Simulation summary

formula, symmetry, case, theory, remark, result
H diffusion into the stepped Rh(211) surface, -, "hydrogen at 1.4 atoms per nm², moving from its lowest energy minimum at depths up to 2.15 Å to its lowest at depths of 2.15 to 4.3 Å", r2SCAN+rVV10 on rescaled rev-vdW-DF2 geometries, the same calculation in rev-vdW-DF2 missed its lab check; the slab may have a lower magnetic state, overall barrier height excluding zero-point energy 0.56 eV
ZnTe, F-43m, "Sc on Zn's site, net spin 0 μB at charge +1 and 1 μB at charge 0", HSE06, -, donor level (+1/0) above Ev 1.69 eV; donor level (+1/0) below Ec 0.56 eV
Cu diffusion along the coincidence interface of Ru(0001) with bcc Ta(110), -, "matched at 6:5 surface cells, rotated by 19.5°, Ta strained by 0.2% and -1.8%", RPBE, "the same calculation in r2SCAN missed its lab check; an idealized interface; metastable, as the host can rebuild around the defect", "ΔE_seg (reference: most stable solute site in bulk Ru, negative = segregation favored) -0.47 eV"
CHCHNH2 adsorbed on the (100) facet of NiAl with Al as the terminating layer, -, -, rev-vdW-DF2, -, shortest C–Al bond length between adsorbate and surface 2.01 Å; shortest N–Al bond length between adsorbate and surface 2.00 Å; length of the longest C-H bond within the adsorbed species 1.11 Å; C-C bond length of the adsorbed species 1.53 Å; C-N bond length of the adsorbed species 1.53 Å; N-H bond length of the adsorbed species 1.03 Å